DFT results

WSi2 (space group I4/mmm), C11b structure, in shear on (011) along [100], other stresses relaxed
functional: r2SCAN
remark: past the first instability in r2SCAN
lowest phonon frequency at 17.5% shear strain (small-supercell wavevectors, translational modes excluded, negative if imaginary): -1.66 THz

titanium nitride (TiN) (space group Fm$\bar{3}$m, no. 225), in uniaxial strain normal to (100), lateral lattice held
functional: r2SCAN
lowest vibrational frequency of a small supercell strained 6% in tension (rigid translations removed, imaginary shown as negative): 1.92 THz

Pt (space group Fm-3m), in shear on (110) along [001], other stresses relaxed
functional: r2SCAN
remark: a lower, probably false magnetic state was set aside; past the first instability in r2SCAN
lowest phonon frequency at 7% shear strain (small-supercell wavevectors, translational modes excluded, negative if imaginary): 1.57 THz
lowest phonon frequency at 12.2% shear strain (small-supercell wavevectors, translational modes excluded, negative if imaginary): 1.07 THz

cobalt silicide (CoSi$_{2}$) (space group Fm$\bar{3}$m, no. 225), fluorite-type structure, under a constant hydrostatic pressure of 4 GPa, in tension along [111], other stresses relaxed, stress and strain counted from the hydrostatic state
functional: r2SCAN
remark: the structure may change to another form before the highest stress; past the first instability in r2SCAN
lowest vibrational frequency of a small supercell strained 25% in tension (rigid translations removed, imaginary shown as negative): -1.61 THz
lowest vibrational frequency of a small supercell strained 30% in tension (rigid translations removed, imaginary shown as negative): -3.15 THz

SiC (space group P6$_{3}$mc, no. 186), 4H polytype, in shear on (0001) along [1-100], other stresses relaxed
functional: r2SCAN
lowest phonon frequency at 28% shear strain (small-supercell wavevectors, translational modes excluded, negative if imaginary): 3.34 THz

Al-Sc compound Al$_{3}$Sc (space group Pm$\bar{3}$m, no. 221), L12 structure, in tension along [100], other stresses relaxed
functional: r2SCAN
lowest vibrational frequency of a small supercell strained 10% in tension (rigid translations removed, imaginary shown as negative): 2.86 THz
lowest vibrational frequency of a small supercell strained 12.5% in tension (rigid translations removed, imaginary shown as negative): 1.27 THz

Al (space group Fm-3m), in shear on (111) along [1-10], other stresses relaxed
functional: r2SCAN
remark: past the first instability in r2SCAN
lowest phonon frequency at 17.5% shear strain (small-supercell wavevectors, translational modes excluded, negative if imaginary): -1.77 THz

Ir (space group Fm$\bar{3}$m, no. 225), in shear on (111) along [11-2], other stresses relaxed
functional: r2SCAN
lowest phonon frequency at 7% shear strain (small-supercell wavevectors, translational modes excluded, negative if imaginary): 2.25 THz
lowest phonon frequency at 10.5% shear strain (small-supercell wavevectors, translational modes excluded, negative if imaginary): 0.82 THz

RuAl (space group Pm-3m), in shear on (123) along [11-1], other stresses relaxed
functional: r2SCAN
remark: run without spin, though a magnetic state lies lower at the highest stress
lowest phonon frequency at 14% shear strain (small-supercell wavevectors, translational modes excluded, negative if imaginary): 2.30 THz
lowest phonon frequency at 17.5% shear strain (small-supercell wavevectors, translational modes excluded, negative if imaginary): 1.25 THz

Ta (space group Im$\bar{3}$m, no. 229), in tension along [100], other stresses relaxed
functional: r2SCAN
lowest vibrational frequency of a small supercell strained 15% in tension (rigid translations removed, imaginary shown as negative): 1.32 THz

GaN (space group P63mc), wurtzite structure, in biaxial tension in (10-10), equal strains in the plane, free along its normal
functional: r2SCAN
remark: past the first instability in r2SCAN
lowest normal-mode frequency of a small supercell at biaxial strain ε = 14% (centre-of-mass translations omitted, negative for an unstable mode): 2.83 THz

SiO2 (space group P3121), α-quartz structure, in shear on (0001) along [-12-10], other stresses relaxed
functional: r2SCAN
remark: the indices depend on the axes' setting, which may be turned 180° about c from the usual one
lowest Γ-point optical mode frequency at a shear strain of 7% (imaginary frequencies given as negative): 3.20 THz
lowest Γ-point optical mode frequency at a shear strain of 10.5% (imaginary frequencies given as negative): 2.56 THz

Mo (space group Im$\bar{3}$m, no. 229), in hydrostatic tension
functional: r2SCAN
lowest phonon frequency on a small supercell's q-grid at mean linear strain ε = 4% (zone-centre acoustic modes omitted, negative for an unstable mode): 2.54 THz

aluminum nitride (AlN) (space group P6$_{3}$mc, no. 186), wurtzite structure, in compression along [2-1-10], other stresses relaxed
functional: r2SCAN
lowest phonon frequency at 12% compressive strain (small-supercell wavevectors, translational modes excluded, negative if imaginary): 4.25 THz
lowest phonon frequency at 14% compressive strain (small-supercell wavevectors, translational modes excluded, negative if imaginary): 3.93 THz

lithium niobium oxide (LiNbO$_{3}$) (space group R3c, no. 161), LiNbO3-type structure, in shear on (01-12) along [0-111], other stresses relaxed
functional: r2SCAN
lowest phonon frequency at 15.8% shear strain (small-supercell wavevectors, translational modes excluded, negative if imaginary): 3.47 THz

C (space group Fd$\bar{3}$m, no. 227), in shear on (001) along [110], other stresses relaxed
functional: r2SCAN
remark: past the first instability in r2SCAN
lowest phonon frequency at 21% shear strain (small-supercell wavevectors, translational modes excluded, negative if imaginary): 13.14 THz